NaAgHgGeSSe3 [P1], -1% biaxial strain parallel to (010) by DFT-r2SCAN → volume 26 Å³ per atom
InGa2N3 [P3m1] by DFT-PBEsol → computed band gap 0.4 eV
Sc5Co4Fe [P4/mmm] by DFT-PBEsol → net moment 0.0 μB per atom
ordered Ga0.25Al0.75Sb0.25As0.75 [Pmm2] by DFT-r2SCAN → energy of formation -0.5 eV per atom